DFT results

crystal; case; theory; remark; result
amorphous In-Ga-Zn-O (In:Ga:Zn = 5:1:6); O atom (neighbours Zn at 1.98 Å (which has 4 O), In at 2.10 Å (6 O), In at 2.15 Å (6 O), In at 2.28 Å (6 O)), quenched, defect-free, sample ID 3, 1 eV broadening applied, energy calibrant: measured ZnO peak; r²SCAN with a full core hole; "such values missed their lab check; a learned potential made the glass"; "oxygen K-edge photoabsorption onset (defined by σ reaching 0.25 Mb) 531.56 eV; normalized first moment of the O K-edge XAS spectrum over 528–548 eV 538.41 eV; O K-edge XAS peak position (1st of 4 peaks) 533.3 eV; energy position of oxygen K-edge XANES peak 2 of 4 537.1 eV; O K-edge XANES peak position (peak 3 of 4) 540.3 eV; O K-edge NEXAFS peak position (4th of 4) 544.7 eV"
amorphous In-Ga-Zn-O (In:Ga:Zn = 5:1:3); "O atom (neighbours Ga at 1.81 Å (which has 4 O), Zn at 1.92 Å (4 O), In at 2.11 Å (5 O); 2.8 Å from the defect) at an O vacancy (charge 0; the missing O was bonded to 2 In, 1 Ga and 1 Zn; nearest metals Ga at 1.8 Å, In at 2.1 Å, In at 2.1 Å, Zn at 2.5 Å and Ga at 3.5 Å), 1 eV smearing, energy calibration from the experimental ZnO peak position"; r²SCAN with half a core hole; "such values missed their lab check; a learned potential made the glass"; "oxygen K-edge photoabsorption onset (defined by σ reaching 0.25 Mb) 531.59 eV; normalized first moment of the O K-edge XAS spectrum over 528–548 eV 538.94 eV; O K-edge XAS peak position (1st of 3 peaks) 532.7 eV; energy position of oxygen K-edge XANES peak 2 of 3 537.4 eV; O K-edge XANES peak position (peak 3 of 3) 542.8 eV"
glassy InGaZnO4; random O atom, in the absence of defects; LAK with a full core hole on r²SCAN geometries; "such values missed their lab check; a learned potential made the glass"; "arithmetic mean of the oxygen K-edge onsets of the 7 sites with bonds to 1 indium, 1 gallium and 2 zinc atoms (defined at 0.25 Mb, 1 eV spectral broadening, energy axis calibrated with the measured ZnO peak) 532.21 eV; O K-edge XAS centroid (528–548 eV, 1 eV broadening, calibrated to the measured ZnO peak, averaged over 64 sites) 538.53 eV; O K-edge NEXAFS centroid position over 528–548 eV, lowest among 64 sites, after broadening by 1 eV and aligning to the peak measured for ZnO 537.96 eV; highest O K-edge XAS centroid among 64 sites (528–548 eV window, 1 eV broadening, aligned to the experimental peak of ZnO) 539.25 eV; 1-standard-deviation spread in the center of gravity of the O K-edge absorption spectrum over 64 sites 0.28 eV; centre of gravity of the oxygen K-edge absorption spectrum in the range 528–548 eV (broadened by 1 eV, calibrated to the experimental ZnO peak), mean for the 5 sites with 2 Ga and 1 Zn nearest neighbours 538.64 eV"
glassy Ga2O3; O atom (neighbours Ga at 1.88 Å (which has 5 O), Ga at 1.91 Å (5 O), Ga at 1.99 Å (5 O)), quenched, defect-free, sample ID 1, 1 eV broadening applied, energy calibrant: measured ZnO peak; r²SCAN with a full core hole; "such values missed their lab check; a learned potential made the glass"; "oxygen K-edge photoabsorption onset (defined by σ reaching 0.25 Mb) 532.56 eV; normalized first moment of the O K-edge XAS spectrum over 528–548 eV 539.19 eV; O K-edge XAS peak position (1st of 3 peaks) 534.2 eV; energy position of oxygen K-edge XANES peak 2 of 3 536.7 eV; O K-edge XANES peak position (peak 3 of 3) 540.2 eV"